formula  space group  theory  remark  bulk over shear modulus  longitudinal sound speed [km/s]  transverse sound speed [km/s]  mean sound speed [km/s]  Debye temperature [K]  minimum lattice thermal conductivity [W/(m K)]
Y₄AlTeSe₂  P2/m  r2SCAN+rVV10  metallic, and in good metals electrons carry most of the heat  1.78  4.73  2.68  2.98  300  0.64